* Si(100)-(2×1), with one H on each dimer atom, one impact of a neutral 50 eV Ar atom, incident at 75° from the normal, on a line that passes 1.61 Å from H 1.4 Å above the top and 0.75 Å from H 1.4 Å above the top, slab at 0 K: PBEsol on r2SCAN geometries (remark: not checked against measurements; one trajectory, not a mean) energy of the relaxed post-impact slab and all outgoing species at rest, relative to the initial slab plus the isolated projectile 2.54 eV
* bare Cu(111), one impact of a neutral 75 eV Ar atom, incident along the normal, aimed at a point 0.1 Å from the highest Cu atom, on a line that passes 0.10 Å from Cu at the top and 1.36 Å from Cu 2.1 Å below the top, slab at 0 K: PBEsol on r2SCAN geometries (remark: not checked against measurements; the pseudopotentials make the closest collision's repulsion too high; one trajectory, not a mean) energy of the relaxed post-impact slab and all outgoing species at rest, relative to the initial slab plus the isolated projectile 1.96 eV